Calculated properties

compound	space group	case	method	mean distance to the closest neighbouring atom [Å]	slab thickness between the outermost nuclei [Å]	shortest interatomic contact [Å]
orthorhombic Mo1 Ta1 W1(100)	No. 42	6.4 Å thick film	DFT-r2SCAN	2.593	4.792	2.555